| Formula | Space group | System | Functional | Remark | Result |
|---|---|---|---|---|---|
| CeOsSi3 | I4mm, tetragonal | (100) surface, film thickness 6.2 Å | PBEsol | - | workfunction 4.25 eV |
| ZrCu2Ga | P63/mmc, hexagonal | - | BEEF-vdW | - | DOS near E_F (about ±0.4 eV) 0.455 states/eV per atom |
| Sr2Pd4Zn3Al | P-4m2, tetragonal | - | PBEsol | - | DOS near E_F (about ±0.4 eV) 0.362 states/eV per atom |
| BaAu2SnSb | I-4m2, tetragonal | (100) surface, film thickness 9.4 Å | r2SCAN | - | DOS near E_F (about ±0.2 eV) 0.454 states/eV per atom |
| IrRhCo2 | I-4m2, tetragonal | - | PBEsol | without LO-TO splitting | top zone-centre optical mode 246 cm-1 |
| Ca5Y3S8 | R-3m, rhombohedral | substitutional Pb on the Ca site (PbCa) (site 1 of 3), 1 in every 10 substituted | r2SCAN | - | DOS near E_F (about ±0.4 eV) 0.273 states/eV per atom |
| Ti2Sn3S4Se6 | Cm, monoclinic | 2D slab, 1-layer | rev-vdW-DF2 | doubtful | conduction band minimum below the vacuum level 5.61 eV |
| TiNi3 | I4/mmm | - | MEAM (force field) | - | C44 93.66 GPa; ν_H 0.278; longitudinal sound velocity v_l (polycrystalline) 5.820 km s⁻¹; transverse elastic wave velocity in the polycrystal 3.228 km s⁻¹; elastic-constant Debye temperature T_D 467.6 K |
| Ta5Mn4Rh | P4/mmm, tetragonal | (110) surface, film thickness 8.5 Å | r2SCAN | - | workfunction 4.64 eV |
| Yb3Si5 | P31m, trigonal | substitutional Ge on the Si site (GeSi) (3-fold site), 1 in every 15 substituted | HSE06 | doubtful: it includes the strain energy of another functional's geometry | substitution energy E_sub 0.09 eV |
| WRu2Pt | P4/mmm, tetragonal | neutral Ru on the Pt site (RuPt), 32-atom supercell | WC | - | DOS near E_F (about ±0.4 eV) 0.639 states/eV per atom |
| Ti3Pd4 | R-3, rhombohedral | - | r2SCAN | - | DOS near E_F (about ±0.4 eV) 0.974 states/eV per atom |